DFT results

compound & space group & theory & net magnetic moment [μB/atom] \\
\hline
ThGe2As4 & Cccm, #66 & r²SCAN & 0.00 \\